Calculated properties

When reacted butanal (inserted into a surface Si-O bond) on amorphous SiO2 with 4.1 F per nm² (coverage 0.69 per nm²) is calculated with r2SCAN on r2SCAN+rVV10 geometries (remark: one small patch, and a learned potential made the glass; the surface is metastable, as it has a lower form; other products may be lower), the ΔE_vac relative to the adsorbate-free surface is -0.33 eV.